Calculations on chalcopyrite BeSiN2 with HISS yield a theoretical direct band gap of 5.701 eV.
Calculations on TaRuRhGa (No. 216) (at the lattice parameters of ZrRuRhGa) with MS0 yield a density of electronic states g(E) within roughly 0.2 eV on either side of the Fermi level of 1.021 states/eV per atom and an average vF of 2.261 10⁵ m/s.
Calculations on fluorite-type PtAl2 (Fm-3m) (+2.25% shear strain between [001] and [110]) with HSE06 yield a theoretical Eg of 0.00 eV. In the lab, unstrained PtAl2 (Fm-3m) shows a band gap of 0 eV (a metal, no gap).
With CAM-B3LYP, we obtain for B7P2As3Sb2 (No. 160) (biaxially strained by +2.4% in the (11-20) plane) a theoretical Eg of 3.58 eV.
With HSE06, we obtain for Mg4IrAuSn2 (No. 187) a theoretical Eg of 0.00 eV.
Calculations on AuCu5Ga2 (No. 139) with MACE-MPA-0 (machine-learned potential) (remark: without LO-TO splitting) yield a highest Γ-point phonon frequency of 219 cm⁻¹.
Calculations on SrSnS2 (R-3m) with r2SCAN yield a softest optical mode frequency at q = 0 (negative if unstable) of 27.62 cm⁻¹.
With PET-OMat-S (machine-learned potential), we obtain for RbMg4Sb3 (No. 123) an arithmetic mean of the Voigt and Reuss shear moduli of 10.03 GPa, an E_Hill of 25.77 GPa, a second-order elastic constant C11 of 54.92 GPa, a second-order elastic constant C12 of 10.27 GPa, a second-order elastic constant C13 of 7.53 GPa and a second-order elastic constant C33 of 28.14 GPa.
With PBEsol, we obtain for Sr2HfO4 (Pbam) (-3% biaxial strain in the (001) plane) a softest optical mode frequency at q = 0 (negative if unstable) of 59.96 cm⁻¹.
Calculations on C15 NbCr2 (No. 227) with r2SCAN yield a density of electronic states g(E) within roughly 0.4 eV on either side of the Fermi level of 1.025 states/eV per atom.
Calculations on Ba3ZrSn2O9 (P-3m1) with PET-MAD-S 1.6 (machine-learned potential) yield an arithmetic mean of the Voigt and Reuss shear moduli of 102.5 GPa, an E_Hill of 251.9 GPa, a second-order elastic constant C11 of 289.0 GPa, a second-order elastic constant C12 of 85.47 GPa, a second-order elastic constant C13 of 89.87 GPa and a second-order elastic constant C33 of 284.1 GPa.
Calculations on Sr2Pd3Ge (No. 166) with vdW-DF-cx yield a ΔHf of -0.76 eV/atom.
Calculations on Ga4PAs2Sb (No. 82) with PBEsol yield a second-order elastic constant C13 of 47.84 GPa, a second-order elastic constant C33 of 105.8 GPa, a second-order elastic constant C44 of 52.37 GPa, a νH of 0.244, an empirically predicted hardness HV of 6.260 GPa and an aggregate compressional wave velocity VP of 4.865 km s⁻¹.
Calculations on LaGaOTe2 (Pca21) with PBEsol yield a unit cell dimension a of 6.037 Å, a cell parameter along the b axis of 13.33 Å, a unit-cell parameter c of 6.067 Å, a density of 6.528 g/cc and a mean NN distance of 2.512 Å.
With WC, we obtain for LaInC (No. 129) (remark: doubtful) a density of electronic states g(E) within roughly 0.2 eV on either side of the Fermi level of 0.594 states/eV per atom.
With LDA, we obtain for CdSbP (No. 156) a density of electronic states g(E) within roughly 0.2 eV on either side of the Fermi level of 0.380 states/eV per atom.